Computed values

CoInSn2Te (space group No. 123) by r2SCAN+rVV10 => interband ε2 (0.5 eV) 7.5, interband ε2 (0.75 eV) 7.6, interband ε2 (1 eV) 11, interband ε2 (1.25 eV) 19, interband ε2 (1.5 eV) 21, interband ε2 (2 eV) 34
Pt2CuSn (space group I4/mmm) by DFT (r2SCAN) => width of hyperbolic range 0.00 eV, mean interband ε2 from 800 to 2500 nm 13
CrNb2O6 (space group No. 136) by hybrid DFT (HSE06) => sizes of the largest moments within atomic spheres (Cr) 2.49 μB, sizes of the largest moments within atomic spheres (Nb) 0.24 μB
Ni6AsTe2 (space group No. 107) by DFT (r2SCAN) (remark: metallic, and in good metals electrons carry most of the heat) => bulk over shear modulus 3.09, longitudinal sound speed 4.30 km/s, transverse sound speed 2.05 km/s, mean sound speed 2.30 km/s, Debye temperature 281 K, minimum lattice thermal conductivity 0.78 W/(m K)
BiCr2TaO8 (space group No. 65) by r2SCAN+U => electrons per atom (filled shells, Ta 5d) 2.3, band centre from the valence band top (filled shells, Ta 5d) -4.79 eV, electrons per atom (filled shells, O 2p) 5.0, band centre from the valence band top (filled shells, O 2p) -3.46 eV
CaPtAl4 (space group No. 51) by DFT (r2SCAN) => interband ε2 (3 eV) 22, interband ε2 (5 eV) 5.3
Co3FeS8 (space group No. 148) by DFT (r2SCAN) => shear modulus 80.2 GPa, Young's modulus 198 GPa, Poisson ratio 0.23, density 4.89 g/cm³, hydrostatic bulk modulus 124 GPa, universal anisotropy index 0.10
Zr6TiSb2 (space group No. 189) by DFT (r2SCAN) => colour CIELAB (L*) 78, colour CIELAB (a*) 5, colour CIELAB (b*) 7, colour CIELAB (C*) 9